Formula  Space group  System  Theory  Remark  Result
hexagonal Pd2Ge  -  -  PET-OMat-S (machine-learned potential)  -  highest phonon frequency at q = 0 for the cell used in the calculation 223.2 1/cm
Cu3Au-type NiPt3  -  shear strain of +2.25% between the [110] and [001] directions  r2SCAN+SOC  -  average DOS within approximately ±0.2 eV of the Fermi level 1.095 states/eV per atom; largest on-site spin moment 1.019 μB; maximum absolute m_orb over all atomic sites 0.056 μB
Cs4SSe  R-3m  -  LDA  -  CBM effective mass 0.32 m_e
zinc gallium bismuth oxide (Zn2GaBiO6)  R3, #146  -  LDA  doubtful  directional harmonic mean hole mass ⟨1/m_h*⟩⁻¹ 2.317 m_e
vanadium aluminum carbide  R-3m, #166  -  AM05  -  V/N 11.9 Å³ per atom
cesium thallium iridium chloride (Cs2TlIrCl6)  Fm-3m, #225  -  HSE06  -  unit cell dimension a 10.81 angstrom; crystallographic density D_x 4.602 g/cm3; mean distance to the closest neighbouring atom 2.723 angstrom
cadmium cyanamide  R-3m, #166  (0001) in-plane biaxial strain of +0.5%  r2SCAN+D3(BJ)-ATM  -  static relative permittivity 10.9
Ca2LaAl9  R-3m  -  PET-OMat-S (machine-learned potential)  -  min. optical phonon freq. at Γ (imag. as negative) 92.66 1/cm
Ca4P2HI  R-3m, #166  -  r²SCAN  -  V/N 25.7 Å³ per atom
intermetallic Y2Pt2Cd  C2/m, #12  -  PET-OMAD-S (machine-learned potential)  -  V/N 21.1 Å³ per atom
strontium hafnium nickel arsenide (SrHfNiAs2)  I-4m2, #119  -  HSE06  -  theoretical E_g (direct) 0.725 eV; directional harmonic mean hole mass ⟨1/m_h*⟩⁻¹ 0.436 m_e
Y4LaAl5  P4/mmm  -  PET-OMat-S (machine-learned potential)  -  Hill shear modulus 31.93 GPa; E_Hill 81.55 GPa; C11 74.21 GPa; C12 53.73 GPa; C13 53.56 GPa; C33 79.04 GPa
Hg2Zn3CdS5Se  Cm, #8  (001) in-plane biaxial strain of +1.2%  r²SCAN  without LO-TO splitting  highest-frequency Γ mode without LO–TO splitting 314 1/cm
Ta4C2PS  P-6m2, #187  lattice fixed to that of V4C2PS  r²SCAN  -  mean distance to the closest neighbouring atom 2.167 angstrom; average distance from the Ta site to its 3 nearest neighbors 2.093 angstrom
hafnium tantalum niobium carbide (HfTaNb2C4)  Cmmm, #65  -  SevenNet-l3i5 (machine-learned potential)  -  V/N 11.6 Å³ per atom
LuLiC2O6  R-3, #148  under uniaxial strain of +2.4% in the [0001] direction, other dimensions fixed  GGA-PBEsol  without LO-TO splitting  highest-frequency Γ mode without LO–TO splitting 1427 1/cm